DFT results

evGW0 predicts that α-zinc pyrovanadate has a calculated band gap of 5.1 eV.
r²SCAN+U predicts that rhombohedral BaY7Mo8F48 in No. 148 has a calculated band gap of 0.0 eV.
RPBE predicts that the (0001) surface of Mg2Co2I in P63/mmc has an adsorption energy of H by RPBE of -0.14 eV, an adsorption energy of S by RPBE of -1.245 eV and an adsorption energy of H less that of S by RPBE of 1.11 eV.
r2SCAN meta-GGA gives monoclinic CuZn2GaS4 (31-3) in No. 8 a surface energy of 0.5 J/m2.
r²SCAN+rVV10 gives cubic Rh2NbIn (110) in No. 225 a surface energy of 1.7 J/m2.
HSE06 hybrid DFT gives Ba2LuTaO6 in Fm-3m a formation energy of -3.3 eV/atom.
r2SCAN meta-GGA gives rhombohedral Hf2Ta2C3F in No. 160 (no spin) a calculated band gap of 0.0 eV.
RPBE predicts that the (01-15) surface of In3Te2 in R-3m (remark: relaxed again to a volume 13% larger than its try's) has an adsorption energy of CO by RPBE of -0.02 eV, an adsorption energy of COOH by RPBE of 0.26 eV and an adsorption energy of CO less that of COOH by RPBE of -0.28 eV.
r²SCAN+U gives monoclinic Sc2V2O7 in No. 12 (remark: the magnetic order is undecided) a largest atomic moment of 0.83 μB, a magnetisation of 0.17 T and a lead of parallel spins over the best other order of 1 meV per magnetic atom.
band alignment (HSE06, as a correction to r²SCAN+rVV10) gives monoclinic Li2ZrS3 (001) in No. 12 (against: Si) (remark: about 1.3 eV more on a face of like energy) a barrier for holes from silicon by HSE06 of -0.61 eV.
r²SCAN+rVV10 gives trigonal Mg2In2Se5 in No. 164 a calculated band gap of 1.1 eV.
band alignment in G0W0 (on r²SCAN's bands) gives tetragonal dibarium magnesium disilicate (001) in No. 113 (remark: about 3.3 eV more on a face of like energy) an ionisation energy by G0W0 of 5.16 eV, an electron affinity by G0W0 of -2.43 eV, a barrier for holes from CdTe by G0W0 at the most stable face of -1.14 eV and a limiting barrier from CdTe by G0W0 of -1.14 eV.
r2SCAN meta-GGA gives LaMgPd in P-62m a shear modulus of 22 GPa and a Young's modulus of 58 GPa.
r2SCAN meta-GGA predicts that hexagonal Cu2HfGa in No. 194 has a magnetic moment of 0.0 μB/atom.
r2SCAN meta-GGA predicts that trigonal tantalum heminitride in No. 162 has a shear modulus of 163 GPa and a Young's modulus of 414 GPa. Experiment gives Ta2N (P63/mmc) a Young's modulus of 350 GPa (as-sputtered, less dense than annealed film, on sapphire, nanoindentation).
HSE06 hybrid DFT predicts that CaNiSi2O6 in C2/c has a formation energy of -2.7 eV/atom.
the study of doping limits (r²SCAN, against HSE06's band edges) gives BeSnP2 in I-42d a n-type doping limit below the conduction-band bottom of -0.02 eV, a p-type doping limit above the valence-band top of -0.07 eV and a lower doping limit of -0.07 eV.
r²SCAN+rVV10 gives ZnAl2Te4 in I-4 a formation energy of -0.6 eV/atom.
r2SCAN meta-GGA predicts that cubic Ag3HfTe4 (310) in No. 215 has a surface energy of 0.3 J/m2.
r2SCAN meta-GGA gives tetragonal La3Ta2N6 in No. 139 a surface energy of the lowest termination of the easiest face at the N-rich limit of 1.09 J/m² and a work function of the lowest termination of the easiest face at the N-rich limit of 1.76 eV.
r2SCAN meta-GGA predicts that trigonal Ti6Sn2N (02-21) in No. 164 has a surface energy of 1.7 J/m2.
r²SCAN+rVV10 gives trigonal SrSiTeO6 in No. 149 a volume of 13 Å³/atom.
r2SCAN meta-GGA gives a neutral Nb vacancy in Nb2Pt3 in Immm (Nb-rich) a formation energy of 2.8 eV.
HSE06 hybrid DFT predicts that a neutral Te vacancy in K2Cu2SnTe4 in Fmm2 has a change of the net moment by a vacancy of 0.00 μB.
a fit to the RPA's screening (on r²SCAN's bands) predicts that BaAg2GeS4 in I-42m has an inverse range of the screening of 1.28 Å⁻¹.
G0W0 with spin-orbit coupling predicts that cubic Cd3BeTe4 in No. 215 has a calculated band gap of 2.1 eV.
r²SCANh predicts that cubic Mo3Zn3N in No. 227 has a formation energy of -0.2 eV/atom.
HSE06 hybrid DFT predicts that Ti3GeO8 in Cmmm has a magnetic moment of 0.0 μB/atom.
HSE06 hybrid DFT gives Sr7CaBi16O48 in P-31m a calculated band gap of 2.9 eV.
HSE06 hybrid DFT predicts that tetragonal beryllium diphosphide in No. 141 has a calculated band gap of 0.4 eV.
r2SCAN meta-GGA gives the (110) surface of ReSi in P213 a surface energy of 2.5 J/m2.
r2SCAN meta-GGA gives the (310) surface of Sc3GaC in Pm-3m a work function of 3.1 eV.